Simulation summary

## MoGdO₄F (space group P2₁/c)
r²SCAN+U results
remark: the magnetic order is undecided
net moment: 0.00 μB per atom

## BaZr(BO3)2 (space group R-3c)
r2SCAN results
net moment: 0.00 μB per atom

## Dy4Te3S4 (space group C2/m)
r²SCAN+D4 results
remark: 4f moments left out
net moment: 0.00 μB per atom

## magnesium indium tin arsenide MgIn₂SnAs₄ (space group I4̄2m)
r²SCAN+rVV10 results
net moment: 0.00 μB per atom

## scandium aluminum oxide Sc₄Al₂O (space group I4/mmm)
r2SCAN results
net moment: 0.00 μB per atom

## Ta₂BC (space group Cmcm)
r2SCAN results
net moment: 0.00 μB per atom

## Y-Mg compound Y₂Mg₃ (space group I4/mmm)
r2SCAN results
net moment: 0.00 μB per atom

## Sc-Mg-Fe compound Sc₄Mg₃Fe (space group P4/mmm)
r2SCAN results
remark: the magnetic order is undecided
net moment: 0.10 μB per atom

## ilmenite SnMgO₃
HSE06+D3 results
net moment: 0.00 μB per atom

## calcium aluminum germanide Ca₂Al₃Ge (space group Cm)
r2SCAN results
net moment: 0.00 μB per atom

## CdTl₂GeTe₄ (space group I4̄2m)
HSE06 results
net moment: 0.00 μB per atom

## In-Ga-Bi compound In₃GaBi₄ (space group P4̄3m)
r²SCAN+rVV10 results
net moment: 0.00 μB per atom

## AlSrGeF (space group P3m1)
r2SCAN results
net moment: 0.00 μB per atom

## U₂Ge₃Si₃ (space group Pmmm)
r2SCAN results
net moment: 0.00 μB per atom

## bismuth zinc vanadium oxide BiZn₂VO₆ (space group P1̄)
r²SCAN+rVV10 results
net moment: 0.00 μB per atom

## scandium indium sulfide ScInS₃ (space group Cmc2₁)
HSEsol results
net moment: 0.00 μB per atom